Calculated properties

| Compound | Case | Method | Remark | Result |
|---|---|---|---|---|
| [Ce(C₂H₅O₇P₂)(OH)(H₂O)₄](aq) | dodecahedral, singlet, ligand bound by 3 phosphoryl O, protonated at alcohol O and phosphoryl O; ligand, in any protonation state: 1-hydroxyethane-1,1-diphosphonate | ωB97M-V/SMD//B3LYP-D4 with 12 explicit outer waters | - | sum of IAO charges on the outer-shell water molecules 0.22 e |
| Nb on Ta's site in amorphous TaB2 | mean over sites | DFT (r2SCAN) | not checked against measurements; a learned potential made the glass | substitution energy with bulk Nb and bulk Ta as reference states -0.12 eV |
| the second transition state in the aqueous cleavage of the Cd-S bond of Cd(OH)(H2O)2-SH (a cluster model of CdS) by HBr | 3 further explicit waters, etchant at 1 mol/L, its parts already together, a path on which the metal first binds the new group; at this point: Cd-S breaks | B3LYP-D4/C-PCM | - | r(Cd–S_leaving) 3.308 Å; abs(ν_imag) 86 cm-1 |
| aqueous-phase oxidation of SiH(GeH₃)₂-GeH₃ (a cluster representing SiGe) at the Si-Ge bond by the ClO⁻ ion | 3 additional explicit water molecules, 1 M etchant, stepwise oxidation | PBE0-D3(BJ)/SMD//B3LYP-D4 | this method missed its lab check | ΔG(separated reactants → reactant complex) at 25 °C 28.7 kJ mol⁻¹; relative Gibbs energy of TS1 (Si-O formation, 25 °C, separated reactants taken as zero) 51.1 kJ mol⁻¹; relative Gibbs energy of the intermediate adduct (25 °C, separated reactants taken as zero) 47.6 kJ mol⁻¹; free energy of the second transition state with respect to the isolated reactants, Ge–O bond making, Si–Ge bond breaking and O–Cl bond breaking, 25 °C 58.1 kJ mol⁻¹; relative Gibbs energy of the post-reaction complex (25 °C, separated reactants as zero) -345.5 kJ mol⁻¹ |
| Ti(CH₃)Cl₃* → Ti(CH₃)Cl₂* + Cl* on H-precovered, Al-terminated Al₃Ti(110) (17.1 H/nm²) | simulation cell of 1.4 nm² in the surface plane | rev-vdW-DF2 | this method missed its lab check on clean surfaces' barriers; the search may have missed a lower arrangement of the layer; it binds differently on the clean surface | change in transition-state energy from the clean surface, with both energies relative to the gas 0.82 eV |
| Si (elemental silicon) | Se–Pt defect pair (Se_Si–Pt_Si), spin state with total moment 0 μB for defect charge +2 and 1 μB for defect charge +1 | HISS | such barriers missed their lab check, and real ones can be far lower | Marcus barrier for electron capture in charge state +2 1.30 eV; hole capture barrier Eb (classical, CCD, initial charge state q = +1) 0.10 eV; Marcus activation energy for hole capture by the defect in charge state +1 0.11 eV |
| unsupported 8-cation-layer Hf₀.₅Zr₀.₅O₂ (112) slab cleaved from the tetragonal P42/nmc phase | indexed with a = 3.6 Å, b = 3.6 Å, c = 5.2 Å, alternating Hf/Zr layers, coverage of 1 HCl per 37 Å² surface cell on each side | r2SCAN+rVV10 | not checked against measurements; it may have no barrier to the lower form; sensitive to the arrangement of H; only metastable | mean bond length of Cl bound to 1 cation (at the face with the lower vacuum level) 2.41 Å; mean Bader charge of Cl bound to 1 cation (at the face with the lower vacuum level) -0.66 e; mean d(M–O_3c) on the lower-E_vac face 2.09 Å; mean net Bader charge of O with 3 nearest-neighbor cations at the face with the lower E_vac -1.30 e; average bond length of OH bonded to 1 cation on the surface with the lower vacuum level 1.90 Å; average Bader charge of OH bonded to 1 cation on the surface with the lower vacuum level -0.60 e |
| AlN (aluminium nitride) | Zr substitutional on Al (Zr_Al), charge 0, spin 1/2, about Cs symmetry, nucleus: Al with 4 N at 1.85 to 1.90 Å, 3.2 Å from the atom with the most spin, mean of 2 alike | hybrid DFT (HSE06) | the isotropic part lacks core polarization | ²⁷Al principal hyperfine constant Aii (smallest in magnitude) 16.3 MHz; intermediate-magnitude principal component of A(²⁷Al) 16.9 MHz; aluminum-27 A-tensor principal value with the largest magnitude 20.5 MHz |